When MgLa2O4 (Cmce) is calculated with HSEsol, the theoretical smallest valence-to-conduction band gap at the same k-point is 4.776 eV. We ran SCAN on InAl4P4Sb (R3m) (+3% biaxial strain in the (0001) plane, other dimensions held) and found that its theoretical smallest valence-to-conduction band gap at the same k-point is 0.938 eV. When ZrGa2F8 (C2/m) is calculated with HSE, the theoretical smallest valence-to-conduction band gap at the same k-point is 5.340 eV and the orientationally averaged effective hole mass (harmonic average) is 1.619 mₑ. We ran LDA on platinum tin selenide (PtSnSe3) (No. 12) and found that its theoretical smallest valence-to-conduction band gap at the same k-point is 0.683 eV.